Within r2SCAN with HSE06 band edges, the P interstitial in monoclinic ZrO2 (P21/c) (remark: a lower state may be missing) is found to have a zero-phonon energy for electron capture at a centre of charge +2 of 2.61 eV, a lattice relaxation energy for electron capture by the +2 charge state of 1.19 eV, an avg. phonon energy (e⁻ capture at q = +2) of 68 meV, a lower-bound Huang-Rhys factor for capture of an electron by the defect with charge +2 of 17.7, a configuration-coordinate crossing-point barrier for electron capture by the +2 charge state of 0.42 eV and a luminescence band width at 300 K for capture of an electron by the defect with charge +2 of 0.72 eV.
The Mo interstitial in cubic SrTiO3 was studied in HSE06 (remark: a lower state may be missing; an unsure finite-size correction; this method missed its lab check on levels), where its zero-phonon energy for electron capture at a centre of charge +6 equals 1.76 eV, its lattice relaxation energy for electron capture by the +6 charge state equals 1.31 eV, its avg. phonon energy (e⁻ capture at q = +6) equals 77 meV, its lower-bound Huang-Rhys factor for capture of an electron by the defect with charge +6 equals 17.1 and its configuration-coordinate crossing-point barrier for electron capture by the +6 charge state equals 0.04 eV.
Within r2SCAN with HSE06 band edges, interstitial Pt in α-Si3N4 (P31c) (remark: a lower state may be missing) is found to have a zero-phonon energy for electron capture at a centre of charge +1 of 3.90 eV, a lattice relaxation energy for electron capture by the +1 charge state of 1.02 eV, an avg. phonon energy (e⁻ capture at q = +1) of 67 meV, a configuration-coordinate crossing-point barrier for electron capture by the +1 charge state of 2.04 eV and a luminescence band width at 300 K for capture of an electron by the defect with charge +1 of 0.66 eV.
The Ti interstitial in GaAs was studied in DD-RSH-CAM (remark: a lower state may be missing; this method missed its lab check on levels), where its zero-phonon energy for electron capture at a centre of charge +2 equals 0.87 eV, its lattice relaxation energy for electron capture by the +2 charge state equals 0.11 eV, its avg. phonon energy (e⁻ capture at q = +2) equals 26 meV, its lower-bound Huang-Rhys factor for capture of an electron by the defect with charge +2 equals 4.2, its configuration-coordinate crossing-point barrier for electron capture by the +2 charge state equals 1.32 eV and its Eem (radiative e⁻ capture, initial charge +2) equals 0.76 eV.
The As interstitial in Al7BN8 (Cm) (alloy with ordered site occupancies) was studied in r2SCAN with HSE06 band edges (remark: a lower state may be missing), where its zero-phonon energy for electron capture at a centre of charge +2 equals 2.57 eV, its lattice relaxation energy for electron capture by the +2 charge state equals 0.90 eV, its avg. phonon energy (e⁻ capture at q = +2) equals 88 meV, its configuration-coordinate crossing-point barrier for electron capture by the +2 charge state equals 0.77 eV and its luminescence band width at 300 K for capture of an electron by the defect with charge +2 equals 0.69 eV.
Interstitial B in 2H-WS2 (P63/mmc) was studied in HSE06 (remark: a lower state may be missing; a charge may not be stable; this method missed its lab check on levels), where its zero-phonon energy for electron capture at a centre of charge 0 equals 1.09 eV, its lattice relaxation energy for electron capture by the 0 charge state equals 0.05 eV, its Eem (radiative e⁻ capture, initial charge 0) equals 1.04 eV and its luminescence band width at 300 K for capture of an electron by the defect with charge 0 equals 0.11 eV.
Interstitial Fe in GeSi3 (P-4m2) (an ordered alloy) was studied in DD-RSH-CAM (remark: a lower state may be missing; a charge may not be stable; this method missed its lab check on levels), where its zero-phonon energy for electron capture at a centre of charge +2 equals 0.72 eV, its lattice relaxation energy for electron capture by the +2 charge state equals 0.08 eV, its avg. phonon energy (e⁻ capture at q = +2) equals 33 meV, its lower-bound Huang-Rhys factor for capture of an electron by the defect with charge +2 equals 2.3, its configuration-coordinate crossing-point barrier for electron capture by the +2 charge state equals 1.37 eV and its Eem (radiative e⁻ capture, initial charge +2) equals 0.65 eV.
Within HSE06, a Ge atom occupying an As lattice site in AlAs (remark: not checked against measurements) is found to have a zero-phonon energy for electron capture at a centre of charge 0 of 1.64 eV, a lattice relaxation energy for electron capture by the 0 charge state of 0.34 eV, an avg. phonon energy (e⁻ capture at q = 0) of 40 meV, a lower-bound Huang-Rhys factor for capture of an electron by the defect with charge 0 of 8.5, a configuration-coordinate crossing-point barrier for electron capture by the 0 charge state of 1.27 eV and an Eem (radiative e⁻ capture, initial charge 0) of 1.31 eV.